wurtzite-type AlN with beryllium substituted on 8.33% and hafnium on 8.33% of the cation sites, stress-free, one quasi-random Al40Be4Hf4N48 cell / r2SCAN+rVV10 / longitudinal sound speed along c at open circuit 9.05 km/s
wurtzite AlN with Zr on 6.25% of the cation sites and compensating vacancies on 2.08% of the cation sites, stress-free, one quasi-random Al44Zr3N48 cell / r2SCAN+rVV10 / longitudinal sound speed along c at open circuit 10.21 km/s